When monoclinic CoRuGeSi (100) in P2$_{1}$, monoclinic (4.6 Å thick film) is calculated with GGA-PBEsol, the N(E) within ~0.2 eV of E$_{F}$ is 0.973 states/eV per atom, the spin polarization around the Fermi energy is -23.35 % and the maximum spin magnetic moment on a single atom is 0.471 μ_B.

When tetragonal GaCaN (100) in P4/nmm, tetragonal (5.3 Å thick film) is calculated with GGA-PBEsol (remark: doubtful), the N(E) within ~0.2 eV of E$_{F}$ is 0.110 states/eV per atom.

We ran GGA-PBE on α-Pt$_{2}$Si (100) (7.9 Å thick film) and found that its N(E) within ~0.2 eV of E$_{F}$ is 0.563 states/eV per atom.

When hexagonal MoP (11$\bar{2}$0) in P$\bar{6}$m2, hexagonal (9.7 Å thick film) is calculated with GGA-PBEsol, the N(E) within ~0.2 eV of E$_{F}$ is 0.906 states/eV per atom.

When the (11-20) surface of FeCo3 in P-6m2 (3.7 Å film) is calculated with GGA-PBEsol, the N(E) within ~0.2 eV of E$_{F}$ is 1.119 states/eV per atom and the maximum spin magnetic moment on a single atom is 2.874 μ_B.

When fluorite-type CoSi$_{2}$ (111) in Fm$\bar{3}$m, cubic (15.3 Å thick film) is calculated with GGA-PBE, the N(E) within ~0.2 eV of E$_{F}$ is 0.460 states/eV per atom.

When tetragonal AlCuCo (100) in I4mm, tetragonal (5.7 Å thick film) is calculated with GGA-PBE, the N(E) within ~0.2 eV of E$_{F}$ is 1.029 states/eV per atom.

We ran GGA-PBE on a (001) film of Nb (≈10 Å thick, Nb → Ti substitution at the outermost Nb sites) and found that its N(E) within ~0.2 eV of E$_{F}$ is 1.294 states/eV per atom.